Calculated properties

## hexafluoroacetylacetone (enol) adsorbed on amorphous InGaZnO4 with 6.9 OH per nm², coverage 0.86 per nm², intact
r²SCAN+rVV10 results
remark: one small patch, and a learned potential made the glass; the surface is metastable, as it has a lower form; at best metastable, as a reacted form is lower in r2SCAN+rVV10; a bond of the surface opens
Q_Bader(adsorbate), net: -0.29 e
shift in the local vacuum level above the surface upon adsorption: 0.36 eV